1. uncovered (111) face of platinum, surface Pt atom (bonded to 9 Pt, and to Co of the adsorbate; level with the adsorbate-free surface's top heavy atom; one of 2 alike) beside the adsorbed product of the step Co(C5H5)(CO)* → Co(C5H5)* + CO* (earlier: CoCp(CO)2 dissociates at its bond to CO), surface coverage 0.94 nm⁻²: r²SCAN+rVV10 (remark: the program warned about the relaxation's electronic state; the product may have lower forms) length of the shortest platinum–platinum bond 2.74 Å, longest Pt–Pt bond length 2.81 Å, substrate–adsorbate bond distance d(Pt–Co) 2.43 Å